bare TiN(100), surface Ti atom (bonded to 5 N, and to O of the adsorbate; 0.5 Å above the adsorbate-free surface's top heavy atom; one of 3 alike) beside reacted O3 (split into 3 × O (on Ti)), coverage 0.86 per nm² | r²SCAN ΔSCF on r²SCAN+rVV10 geometries (remark: its lab check passed, but had no case like this; its calibration, in a metal, may not carry over; other products may be lower) | titanium 2p3/2 electron binding energy below the Fermi level after calibration against a single experimental peak 454.88 eV
amorphous InGaZnO4 of low density (5.53 g/cm³), In atom (bonded to 6 O; 2.71 Å from the defect) at interstitial H (charge -1; as a hydroxyl; nearest metals Ga at 2.2 Å, Zn at 2.4 Å, In at 2.7 Å, Ga at 2.8 Å and Zn at 2.9 Å) | r2SCAN (remark: not checked against measurements; a learned potential made the glass; metals trap two of the electrons, and in HSE06 such forms are almost never as stable as charge +1; includes a lasting rearrangement of the glass; without the cell's charged background, about 0.2 eV higher per unit of positive charge; with the core hole its sign may differ) | In 1s binding energy shift without final-state effects, relative to the In average in the defect-free film 0.57 eV | In 1s BE shift (initial state only, same atom, defective minus pristine) 0.24 eV
gas-phase reaction BBr2 → BBr + Br | a collision-limit estimate on PBE0-D3(BJ) (remark: not checked against measurements) | upper-bound log10 k(p→∞) at 200 °C, with k in s⁻¹ -17.8 | upper-bound log10 k(p→∞) at 300 °C, with k in s⁻¹ -12.0 | upper-bound log10 k(p→∞) at 400 °C, with k in s⁻¹ -8.0
gas-phase dissociative ionization e⁻ + GaMe(hfac) → Ga(hfac) + CH3⁺ + 2 e⁻, hfac: hexafluoroacetylacetonato | ωB97M-V//ωB97X-D3(BJ) (remark: not checked against measurements) | 0 K thermochemical threshold energy 11.07 eV
gas-phase dissociation TaCl4(SMe)⁺ → TaCl4⁺ + SMe | ωB97M-V//ωB97X-D3(BJ) (remark: not checked against measurements) | ΔE of dissociation at 0 K 1.09 eV
pristine (001) facet of C54-type TiSi2, surface Ti atom (bonded to 6 Si, and to O of the adsorbate; 0.2 Å below the adsorbate-free surface's top heavy atom) beside reacted O2 (split into 2 × O (on Si and Ti)), coverage 0.64 × 10¹⁴ cm⁻² | PBEsol ΔSCF on r²SCAN+rVV10 geometries (remark: its lab check passed, but had no case like this; the thin slab distorts; the surface is metastable, as it has a lower form; other products may be lower) | ΔE_B(Ti 2p3/2) relative to the substrate line 0.21 eV
gas-phase reaction AlMe2Cl(OMe2) → AlMe2Cl + Me2O | PBE0-D3(BJ) (remark: this method missed its lab check) | bond dissociation energy at 298 K (as an enthalpy) 95.2 kJ mol⁻¹ | ΔrS(298 K, 1 bar) 170 J/(mol K)
Si40O40N18C10H14 model of amorphous SiOCN with 11 at.% hydrogen, reaction Si-C + HF → Si-F + H-C of one molecule with one Si-C bond, at a single typical bond 1.88 Å long, where the attacked Si has 2 Si–O, 1 Si–N and 1 Si–C bonds and the leaving C has 2 C–H and 2 C–Si bonds, the reacting one at 106°, 106° and 129° to the others | PBE0-D3(BJ) on r²SCAN+rVV10 geometries (remark: the glass is a bond-switching model) | computed gamma-point energy gap of the simulation cell before exposure to the molecule 6.04 eV | computed Γ-point electronic gap of the cell in the initial state (molecule in place, not yet reacted) 5.96 eV | computed Γ-point band gap of the cell at the transition state 5.90 eV | computed HOMO–LUMO gap of the product cell at Γ 6.05 eV
fluorinated monoclinic ZrO2(-111), with 18.0 F per nm², etch step *ZrF5 + HF(g) → *ZrF5-F + H (on 1 O) (HF splitting its H-F bond), cell area 1.33 nm² | r²SCAN+rVV10 (remark: a surface atom is also pulled from its site; the surface is metastable, as it has a lower form) | change in outward dipole moment per cell from the initial surface to the adsorbed products -0.15 e Å
amorphous In-Ga-Zn-O (In:Ga:Zn = 1:3:6), Zn atom (bonded to 4 O; 3.87 Å from the defect) at an O vacancy (charge +2; the missing O was bonded to 1 Ga and 3 Zn; nearest metals Zn at 2.0 Å, Zn at 2.5 Å, Zn at 2.7 Å, Ga at 2.8 Å and Ga at 3.1 Å) | LAK on r²SCAN geometries (remark: such values missed their lab check; a learned potential made the glass; includes a lasting rearrangement of the glass) | ⁶⁷Zn C_Q -24.5 MHz
corundum-type Ga2O3, P incorporated on the O sublattice, N_defect = 1e20 cm^-3, charge state -1, free-carrier scattering omitted | PBEsol (partly with r²SCAN force constants) + T-matrix and Boltzmann transport (remark: the same calculation in r2SCAN missed its lab check on dopants that give free carriers; the defect's scattering is probably a little low) | average phonon-defect scattering rate at 1.5 THz due to force-constant changes only 6.1 ns⁻¹ | average phonon-defect scattering rate at 2 THz due to force-constant changes only 29 ns⁻¹ | average phonon-defect scattering rate at 3 THz due to force-constant changes only 170 ns⁻¹ | average phonon-defect scattering rate at 4 THz due to force-constant changes only 110 ns⁻¹ | average phonon-defect scattering rate at 6 THz due to force-constant changes only 120 ns⁻¹ | average phonon-defect scattering rate at 8 THz due to force-constant changes only 160 ns⁻¹
GaCu2Ba in R-3m | RPBE + Boltzmann transport with electron-phonon scattering (remark: the same calculation in r2SCAN missed its lab check) | electron-phonon resistivity at 295 K along [100] 19.5 μΩ-cm | electron-phonon resistivity at 295 K along [001] 144 μΩ-cm | phonon-limited electrical resistivity at 295 K from the direction-averaged conductivity 27.5 μΩ-cm | electron mean free path at 295 K, ρλ/ρ_ph 4.80 nm